BaHgBr<sub>4</sub> (space group I4<sub>1</sub>/a) | r2SCAN+rVV10 | m<sub>h</sub>* (ab plane) 2.2 mₑ | c-axis hole effective mass 10 mₑ
C<sub>2</sub>H<sub>7</sub>O<sub>8</sub>PSr (space group P2<sub>1</sub>/c) | r2SCAN+rVV10 | hole effective mass m<sub>h</sub>* at 14° from the (001) normal 3.2 mₑ | hole effective mass at 14 degrees from the crystallographic a direction 12 mₑ | m<sub>h</sub>* (∥ b) 37 mₑ
post-perovskite MgGeO3 (space group Cmcm) | r²SCAN | c-axis hole effective mass 1.1 mₑ | m<sub>h</sub>* (∥ b) 3.3 mₑ | hole effective mass along a 3.3 mₑ
LiOsCl<sub>6</sub> (space group C2/m) | r2SCAN+rVV10 | hole effective mass at 8° from [10−1] 0.92 mₑ | hole effective mass at 8° from [101] 1.2 mₑ
Rb<sub>2</sub>RhTe<sub>3</sub>O<sub>12</sub> (space group R-3m) | r²SCAN | m<sub>h</sub>* (ab plane) 4.6 mₑ | c-axis hole effective mass 1.4 mₑ
TlTiSbO<sub>6</sub> (space group P312) | r²SCAN | m<sub>h</sub>* (ab plane) 7.9 mₑ | c-axis hole effective mass 1.9 mₑ
γ-tellurium(IV) oxide (space group P2<sub>1</sub>2<sub>1</sub>2<sub>1</sub>) | r²SCAN | c-axis hole effective mass 2.5 mₑ | m<sub>h</sub>* (∥ b) 3.6 mₑ | hole effective mass along a 6.9 mₑ
BaGd2CuO5 (space group Pnma) | r²SCAN | m<sub>h</sub>* (∥ b) 2.5 mₑ | hole effective mass along a 5.3 mₑ
NdAl3Br12 (space group P3121) | r2SCAN+rVV10 | c-axis hole effective mass 47 mₑ
Cs2LiNp3O12 (space group R-3m) | r²SCAN | m<sub>h</sub>* (ab plane) 4.1 mₑ | c-axis hole effective mass 3.3 mₑ
thallium cerium silver telluride Tl2CeAg2Te4 (space group C2/m) | r2SCAN+rVV10 | m<sub>h</sub>* (∥ b) 0.33 mₑ | hole effective mass at 4 degrees from the crystallographic a direction 1.7 mₑ | hole effective mass m<sub>h</sub>* at 4° from the (001) normal 3.8 mₑ
Ag3IrF6 (space group P21/c) | r²SCAN | hole effective mass m<sub>h</sub>* at 5° from the (001) normal 8.6 mₑ | hole effective mass at 5 degrees from the crystallographic a direction 16 mₑ | m<sub>h</sub>* (∥ b) 17 mₑ
Sr<sub>2</sub>AgUS<sub>5</sub> (space group Cmc2<sub>1</sub>) | r2SCAN+rVV10 | c-axis hole effective mass 1.2 mₑ | hole effective mass along a 2.6 mₑ
(H3O)Sc(H5O2)F5·2H2O (space group Pc) | r2SCAN+rVV10 | c-axis hole effective mass 5.8 mₑ | hole effective mass along a* 21 mₑ | m<sub>h</sub>* (∥ b) 39 mₑ
Li<sub>2</sub>AcInS<sub>4</sub> (space group I-42m) | r²SCAN | m<sub>h</sub>* (ab plane) 0.69 mₑ | c-axis hole effective mass 2.3 mₑ
NaBaCuF<sub>6</sub> (space group P312) | r²SCAN | m<sub>h</sub>* (ab plane) 24 mₑ
BaZnBe<sub>2</sub>F<sub>8</sub> (space group C2/m) | r²SCAN | m<sub>h</sub>* (∥ b) 12 mₑ | hole effective mass at 2° from the normal to the bc plane 27 mₑ
rubidium silver uranium chloride Rb3Ag2UCl9 (space group C2/m) | r2SCAN+U | hole effective mass at 4° from the normal to the bc plane 0.86 mₑ | m<sub>h</sub>* (∥ b) 3.1 mₑ | valence-band hole effective mass at an angle of 4° to c 4.7 mₑ
Ba<sub>3</sub>GdScS<sub>6</sub> (space group R-3c) | r2SCAN+rVV10 | m<sub>h</sub>* (ab plane) 2.9 mₑ | c-axis hole effective mass 1.8 mₑ
HfZr<sub>2</sub>N<sub>4</sub> (space group Cmcm) | r²SCAN | c-axis hole effective mass 0.37 mₑ | m<sub>h</sub>* (∥ b) 2.1 mₑ | hole effective mass along a 2.7 mₑ
Na2TlHoBr6 (space group R3) | r2SCAN+rVV10 | m<sub>h</sub>* (ab plane) 2.7 mₑ | c-axis hole effective mass 11 mₑ
PbMgSi<sub>2</sub>O<sub>6</sub> (space group C2/c) | r²SCAN | hole effective mass m<sub>h</sub>* at 25° from the (001) normal 0.80 mₑ | m<sub>h</sub>* along [10−1] 3.0 mₑ | m<sub>h</sub>* (∥ b) 10 mₑ
manganese tris(metaphosphate) (MnP<sub>3</sub>O<sub>9</sub>) (space group Pccn) | r2SCAN+U | hole effective mass along a 2.3 mₑ | m<sub>h</sub>* (∥ b) 2.8 mₑ
FrCm(SO<sub>4</sub>)<sub>2</sub> (space group P-3) | r²SCAN | m<sub>h</sub>* (ab plane) 7.6 mₑ
MnVO<sub>4</sub>·H<sub>2</sub>O (space group C2/c) | r2SCAN+U | hole effective mass at 8° from [101] 3.1 mₑ | m<sub>h</sub>* (∥ b) 4.8 mₑ | hole effective mass at 13° from [10−1] 14 mₑ
barium indium oxide (Ba<sub>2</sub>In<sub>2</sub>O<sub>5</sub>) (space group Ima2) | r²SCAN | c-axis hole effective mass 0.43 mₑ | m<sub>h</sub>* (∥ b) 0.59 mₑ
Tb5DyN6 (space group C2/m) | r²SCAN | m<sub>h</sub>* along [101] 0.48 mₑ | m<sub>h</sub>* (∥ b) 0.48 mₑ | m<sub>h</sub>* along [10−1] 0.49 mₑ
weberite-type La<sub>3</sub>NbO<sub>7</sub> (space group Pnma) | r²SCAN | c-axis hole effective mass 1.4 mₑ | m<sub>h</sub>* (∥ b) 3.5 mₑ | hole effective mass along a 8.3 mₑ
Sm3InS6 (space group Pnnm) | r²SCAN | m<sub>h</sub>* (∥ b) 1.0 mₑ | c-axis hole effective mass 2.2 mₑ | hole effective mass along a 2.5 mₑ
RbTl2V3F12 (space group R-3m) | r2SCAN+U | m<sub>h</sub>* (ab plane) 4.2 mₑ
La<sub>2</sub>CuSbS<sub>5</sub> (space group Cmc2<sub>1</sub>) | r²SCAN | c-axis hole effective mass 0.74 mₑ | m<sub>h</sub>* (∥ b) 1.2 mₑ | hole effective mass along a 1.9 mₑ
C<sub>13</sub>H<sub>16</sub>N<sub>2</sub>O<sub>2</sub> (space group Cc) | r2SCAN+rVV10 | m<sub>h</sub>* (∥ b) 22 mₑ | hole effective mass m<sub>h</sub>* at 2° from the (001) normal 26 mₑ